Simulation summary

compound	symmetry	case	functional	remark	surface energy per unit area [J m-2]	expt.
FeB-type TiSi	Pnma	(100) surface, 16.3 Å film	LDA	doubtful: it includes the strain energy of another functional's geometry	2.6	-
TiRhCoAl(1 1 0) surface	P4mm, no. 99	6.4 Å thick film	PBE	doubtful: it includes the strain energy of another functional's geometry	1.7	-
AuCuAl2	P21/m	(001) surface, 12.6 Å film	LDA	doubtful: it includes the strain energy of another functional's geometry	2.0	-
γ-CsPbI3	Pnma	(010) surface, 9.8 Å film	PET-OMAD-S (machine-learned potential)	-	0.1	-
Si3C2Ge(1 0 0) surface	C2, no. 5	9.9 Å thick film	SevenNet-0 (machine-learned potential)	-	1.0	-
TiIrO4(0 1 0) surface	Cmmm, no. 65	9.7 Å thick film	PBE	-	0.9	-
wurtzite GaAs(11-20) surface	-	12.2 Å thick film	bond-order (force field)	-	1.1	GaAs (F-43m): surface energy = 0.76 J/m² ((110) face, fracture surface energy)
Mo3Al(0 1 0) surface	Immm, no. 71	8.8 Å thick film	r2SCAN+rVV10	doubtful: it includes the strain energy of another functional's geometry	2.9	-
NaTh3	Pm-3m	(111) surface, 8.6 Å film	PET-OMat-S (machine-learned potential)	-	0.8	-
hexagonal Na3Bi(0001) surface	P63/mmc, no. 194	14.4 Å thick film	SevenNet-l3i5 (machine-learned potential)	-	0.2	-
FeIrAl2(1 1 0) surface	Fm-3m, no. 225	8.3 Å thick film	PBEsol	-	2.4	-
ZrSi2	Cmcm	(001) surface, 3.7 Å film	PBE	doubtful: it includes the strain energy of another functional's geometry	1.6	-
PbCdTe2	R-3m	(11-20) surface, 8.8 Å film	LDA	doubtful: it includes the strain energy of another functional's geometry	0.4	-
TaVH(0 1 0) surface	Cm, no. 8	8.0 Å thick film	PBEsol	-	2.9	-
Ga3As2P(1 0 0) surface	I-4m2, no. 119	10.0 Å thick film	PBE	-	0.6	-
Fe2CoNi(0 0 1) surface	Cmcm, no. 63	6.2 Å thick film	PBE	-	2.0	-
C54-TiSi2(1 0 0) surface	-	9.5 Å thick film	r2SCAN+D3(BJ)	-	2.6	-
TaP(1 1 0) surface	I41md, no. 109	8.3 Å thick film	LAK	doubtful: it includes the strain energy of another functional's geometry	2.2	-
CoAl6(0 1 0) surface	Immm, no. 71	5.6 Å thick film	PET-OMat-S (machine-learned potential)	-	1.1	-
Sr3P4	Fdd2	(010) surface, 12.9 Å film	PBEsol	-	0.6	-
CaLi2(1 0 0) surface	I4/mmm, no. 139	17.1 Å thick film	PBE	doubtful: it includes the strain energy of another functional's geometry	0.5	-
CoNiSnSi(1 1 0) surface	P4mm, no. 99	9.1 Å thick film	PBE	-	0.8	-
NaLiSiH6(1 1 0) surface	F-43m, no. 216	7.5 Å thick film	LDA	doubtful: it includes the strain energy of another functional's geometry	0.5	-
LiAlS2(11-20) surface	R3m, no. 160	7.6 Å thick film	PBE	-	0.3	-
L12 PtNi3	Pm-3m	(111) surface, 10.6 Å film	MEAM (force field)	-	1.6	-
galena (PbS)	-	(0 0 1) slab, 11.7 Å thick film	LDA	-	0.3	-
CoFe(11-20) surface	R-3m, no. 166	7.6 Å thick film	EAM (force field)	-	2.0	-
TiWCr2C2(1 1 0) surface	P4mm, no. 99	8.5 Å thick film	MACE-MPA-0 (machine-learned potential)	-	2.3	-
HfMoN2(11-20) surface	P-6m2, no. 187	3.6 Å thick film	PBEsol	-	1.6	-
WCrSi4	C2/m	(110) surface, 11.6 Å film	r2SCAN	doubtful	2.3	-
InAl2N2As(11-20) surface	P3m1, no. 156	5.2 Å thick film	LDA	doubtful: it includes the strain energy of another functional's geometry	1.1	-
Sr2ZrTiO6(1 0 0) surface	I4/m, no. 87	8.5 Å thick film	PBE	-	1.0	-